Calculated properties

crystal, space group, system, functional, remark, result
tetragonal NiAgAl3, No. 107, "Zn-on-Al substitution (Zn_Al) (next to 4 Ag and 8 Al), substitution level 1/15", DFT-HSE06, -, average DOS within approximately ±0.4 eV of the Fermi level 0.311 states/eV per atom
hexagonal LaGa3, No. 194, -, AM05, -, average DOS within approximately ±0.4 eV of the Fermi level 0.310 states/eV per atom
cubic Ti3TaN, No. 221, "neutral N vacancy (V_N), periodic cell with 40 atoms", WC, -, average DOS within approximately ±0.4 eV of the Fermi level 0.761 states/eV per atom
hexagonal YCuSi, No. 194, "Zn-on-Si substitution (Zn_Si), substitution level 1/8", DFT-r2SCAN, -, average DOS within approximately ±0.4 eV of the Fermi level 0.462 states/eV per atom
Mo3RuC2N2, P-3m1, "Mn substituting for Mo (next to 3 C and 3 N), 1 in 12", DFT-PBEsol, -, average DOS within approximately ±0.4 eV of the Fermi level 0.545 states/eV per atom
monoclinic Al5N4As, No. 8, "Si-on-Al substitution (Si_Al) (next to 4 N), substitution level 1/15", SOGGA, -, average DOS within approximately ±0.4 eV of the Fermi level 0.093 states/eV per atom
rhombohedral Sr2Ca2MgIn3, No. 160, -, HSE12s+SOC, -, average DOS within approximately ±0.4 eV of the Fermi level 0.465 states/eV per atom; enthalpy of mixing ΔH_mix from the R-3m end members Sr4MgIn3 and Ca4MgIn3 4.231 meV/atom
tetragonal TiAu2, No. 139, "Mg-on-Au substitution (Mg_Au), with 25% magnesium", DFT-HSE06, "doubtful: the cells may differ in a second way, such as a distortion that only some of them made, so their differences needn't come from the stated change", average DOS within approximately ±0.4 eV of the Fermi level 0.290 states/eV per atom; electron spin polarization in an energy window around E_F 28.36 %; total magnetic moment per cell 2.131 μ_B; largest single-site spin moment (m_max) 1.255 μ_B